Q: What does r2SCAN give for monoclinic GaScLa2O6 in P21/c, monoclinic?
A: The elastic constant C46 is 7.3 GPa.

Q: What does r2SCAN give for monoclinic PuCs5O6 in C2/m, monoclinic?
A: The elastic constant C46 is -3.1 GPa.

Task: estimate the r2SCAN+rVV10 result for C4H14Cl2N2S2Te in P-1.
Answer: elastic constant C24 -0.2 GPa, elastic constant C25 1.8 GPa, elastic constant C26 -0.3 GPa, elastic constant C34 0.8 GPa, elastic constant C35 -0.4 GPa and elastic constant C36 0.2 GPa

Task: estimate the r2SCAN result for Ti4C2BiSb in P-6m2.
Answer: elastic constant C11 200 GPa, elastic constant C12 151 GPa, elastic constant C13 74.3 GPa, elastic constant C33 209 GPa and elastic constant C44 73.1 GPa

Q: What does r2SCAN+rVV10 give for TaTe2Br6 in P-1?
A: The elastic constant C24 is -6.0 GPa, the elastic constant C25 is 2.3 GPa, the elastic constant C26 is -2.0 GPa, the elastic constant C34 is 1.0 GPa, the elastic constant C35 is -0.6 GPa and the elastic constant C36 is -1.4 GPa.

Task: estimate the r2SCAN result for orthorhombic NiMg5Nd in Cmcm, orthorhombic.
Answer: elastic constant C11 70.0 GPa, elastic constant C12 38.0 GPa, elastic constant C13 46.5 GPa, elastic constant C22 85.8 GPa, elastic constant C23 27.1 GPa and elastic constant C33 63.6 GPa

Q: What does r2SCAN+rVV10 give for monoclinic CuY3Te2 in C2/m, monoclinic?
A: The elastic constant C44 is 40.5 GPa, the elastic constant C55 is 39.8 GPa, the elastic constant C66 is 26.9 GPa, the elastic constant C15 is -19.0 GPa, the elastic constant C25 is 18.7 GPa and the elastic constant C35 is -1.2 GPa.

Q: What does r2SCAN give for TbCoGa in Pnma?
A: The elastic constant C44 is 64.4 GPa, the elastic constant C55 is 38.5 GPa and the elastic constant C66 is 26.3 GPa.

Q: What does r2SCAN give for monoclinic ZnY6Se5 in C2/m, monoclinic?
A: The elastic constant C11 is 131 GPa, the elastic constant C12 is 37.6 GPa, the elastic constant C13 is 52.4 GPa, the elastic constant C22 is 131 GPa, the elastic constant C23 is 52.2 GPa and the elastic constant C33 is 115 GPa.

Task: estimate the r2SCAN+rVV10 result for triclinic C24H30Cd2N2O10 in P-1, triclinic.
Answer: elastic constant C44 8.0 GPa, elastic constant C55 9.6 GPa, elastic constant C66 11.4 GPa, elastic constant C14 -2.5 GPa, elastic constant C15 -4.3 GPa and elastic constant C16 1.3 GPa

Q: What does r2SCAN give for triclinic NaCuI3O9 in P-1, triclinic?
A: The elastic constant C11 is 43.5 GPa, the elastic constant C12 is 16.3 GPa, the elastic constant C13 is 24.5 GPa, the elastic constant C22 is 48.3 GPa, the elastic constant C23 is 28.1 GPa and the elastic constant C33 is 65.9 GPa.

Task: estimate the r2SCAN result for monoclinic Fe2Y2B2C in C2/m, monoclinic.
Answer: elastic constant C44 59.5 GPa, elastic constant C55 84.6 GPa, elastic constant C66 81.6 GPa, elastic constant C15 1.1 GPa, elastic constant C25 17.5 GPa and elastic constant C35 -30.5 GPa

Q: What does r2SCAN+rVV10 give for triclinic NbBiF10 in P-1, triclinic?
A: The elastic constant C11 is 49.9 GPa, the elastic constant C12 is 13.0 GPa, the elastic constant C13 is 4.4 GPa, the elastic constant C22 is 36.1 GPa, the elastic constant C23 is 4.8 GPa and the elastic constant C33 is 25.7 GPa.

Q: What does r2SCAN give for monoclinic InPt5 in C2/m, monoclinic?
A: The elastic constant C44 is 57.8 GPa, the elastic constant C55 is 57.0 GPa, the elastic constant C66 is 60.0 GPa, the elastic constant C15 is 14.8 GPa, the elastic constant C25 is -15.5 GPa and the elastic constant C35 is -0.1 GPa.

Task: estimate the r2SCAN result for orthorhombic AlAuEr in Pnma, orthorhombic.
Answer: elastic constant C44 74.1 GPa, elastic constant C55 42.7 GPa and elastic constant C66 47.4 GPa

Q: What does r2SCAN give for hexagonal ordered Sr0.5Ca0.5Ni2Si in P-6m2, hexagonal?
A: The elastic constant C11 is 208 GPa, the elastic constant C12 is 80.6 GPa, the elastic constant C13 is 31.3 GPa, the elastic constant C33 is 128 GPa and the elastic constant C44 is 19.5 GPa.